Calculated properties

Formula, Space group, Theory, Result
La2CrMoO6, I4/m, PBE, calculated density 6.95 g/cc; signed distance to the hull of all other phases (positive above) 122 meV atom⁻¹; cohesive energy per atom 6.35 eV/atom
ReTiRa2O6, #164, r2SCAN+U, calculated density 9.01 g/cc
La2GeBr2, #166, r2SCAN+D4, calculated density 4.98 g/cc; signed distance to the hull of all other phases (positive above) -10 meV atom⁻¹
Ti3O4F3, Pmmm, r2SCAN+rVV10, calculated density 3.54 g/cc; signed distance to the hull of all other phases (positive above) 58 meV atom⁻¹; cohesive energy per atom 6.34 eV/atom; density of states at the Fermi level 0.26 per eV per atom